A neutral oxygen vacancy in calcite calcium carbonate (40-atom cell, chemical potentials of the pure elements) was studied in r2SCAN, where its E_form equals 5.0 eV.
A neutral Ga-on-In antisite (next to 1 P and 3 Sb) in InGaPSb in R3m (32-atom cell, from the pure elements) was studied in r2SCAN, where its E_form equals -0.3 eV.
Within PET-OMAD-S (machine-learned potential), neutral carbon on the germanium site (site 1 of 3) in 6H-germanium carbide in P63mc, hexagonal (carbon-rich, 36 atoms/cell) is found to have an E_form of 3.2 eV.
A neutral aluminum vacancy (site 1 of 2) in Al2B3N5 in R3m, rhombohedral (40-atom cell, chemical potentials of the pure elements) was studied in LDA (remark: doubtful: it includes the strain energy of another functional's geometry), where its E_form equals 7.6 eV.
Within LDA, a neutral nitrogen vacancy (next to 3 Si) in HfN8Si5 in I-4, tetragonal (28-atom cell, chemical potentials of the pure elements) (remark: doubtful: it includes the strain energy of another functional's geometry) is found to have an E_form of 5.7 eV.
Within PET-OMAD-S (machine-learned potential), a neutral Hf vacancy in HfSe2 in P-3m1 (under -1.5% of biaxial strain in the (0001) plane, 27-atom cell, Hf-rich) (remark: doubtful: it includes the strain energy of another functional's geometry) is found to have an E_form of 6.6 eV.
A neutral sulfur vacancy in a sheet of SSb2Te2 (35-atom cell, chemical potentials of the pure elements) was studied in PBE (remark: doubtful: it includes the strain energy of another functional's geometry), where its E_form equals 1.2 eV.
A neutral Ge vacancy (next to 2 Ge and 2 Si) in Sn2Ge3Si3 in P1 (32-atom cell, from the pure elements) was studied in PET-MAD-S 1.6 (machine-learned potential), where its E_form equals 2.0 eV.
Within SevenNet-l3i5+D3(BJ) (machine-learned potential), a neutral Li interstitial in SnGeSiN4 in Cc (28-atom cell, from the pure elements) is found to have an E_form of 0.2 eV.
A neutral selenium vacancy in NbS2Se2W in P-6m2, hexagonal (24-atom cell, chemical potentials of the pure elements) was studied in PBE+D3(BJ), where its E_form equals 3.3 eV.
Within MACE-MPA-0+D3(BJ) (machine-learned potential), a neutral bismuth vacancy in bismuth oxysulphide in I4/mmm, tetragonal (25-atom cell, chemical potentials of the pure elements) is found to have an E_form of 5.0 eV.
Within PBEsol, neutral copper in an interstitial position in AlAs2Ga2P in P3m1, trigonal (24-atom cell, chemical potentials of the pure elements) is found to have an E_form of 1.7 eV.